Calculated properties

According to r²SCAN, Zr3AlN (space group Cmcm) (biaxially strained by -0.8% in the (010) plane) has a longest distance from N to its first shell of neighbours of 2.292 Å and a strain normal to the (010) plane of 0.674 %.

According to r²SCAN, SrCaIr2In8 (space group Pmm2) has a lattice constant a of 4.322 Å, a lattice constant b of 8.699 Å, a lattice constant c of 7.583 Å, a density of 8.332 g/cm³ and a mean distance to the nearest neighbour of 2.820 Å.

According to r2SCAN+rVV10, Mg2AgAlTe4 (space group I-42m) (biaxially strained by -0.5% in the (100) plane) has a hole mass (harmonic mean over directions) of 0.471 m_e, an energy relative to the unstrained cell of 0.223 meV/atom and a mean in-plane stress, positive in tension of -0.222 GPa.

According to PBEsol, SrRu2S6 (space group P-31m) has a volume of 18.5 Å³/atom.

At the PBEsol level, VRe2 (space group Fd-3m) shows a volume of 15.3 Å³/atom.

At the HSE06+BSE level, LuAsO3 (space group R3m) (remark: doubtful) shows a binding energy of the lowest direct exciton of 0.880 eV, an energy of the lowest bright exciton of 4.937 eV and a refractive index at 589 nm with excitons of 1.985.

According to HSE06, CrMn2I6 (space group C2/m) (biaxially strained by +1% in the (001) plane) has a largest spin moment on one atom of 4.549 μB.

At the LDA level, Nb3W4Mo (space group P4/mmm) shows a reflectance at 589 nm of 55.17 %, a refractive index at 589 nm of 3.200, an extinction coefficient at 589 nm of 3.303, a refractive index at 193 nm of 1.005 and an extinction coefficient at 193 nm of 2.815.